## SrHfO3 (Pm-3m), on the lattice of SrMoO3
GGA-PBE results
remark: doubtful
C11: 560.4 GPa
Poisson's ratio from the Hill-averaged bulk and shear moduli: 0.292
polycrystalline longitudinal sound velocity: 7.300 km s⁻¹
experimental value: unstrained SrHfO3 (orthorhombic perovskite, Pnma): longitudinal speed of sound 6118 m/s (ceramic, 298 K, 91% dense, ultrasonic pulse-echo)

## Co2Ni3Si10 (cobalt nickel silicide) (I4/mmm)
PET-OMat-S (machine-learned potential) results
C44: 62.99 GPa

## W-Re compound WRe (Cmmm), -1% biaxial strain in the (100) plane
GGA-PBE results
remark: without LO-TO splitting
ω_max(Γ): 205 cm-1

## ZnGaAlSe4 (zinc gallium aluminum selenide) (I-4), at 2 GPa
r2SCAN meta-GGA results
volume: 23.2 A^3/atom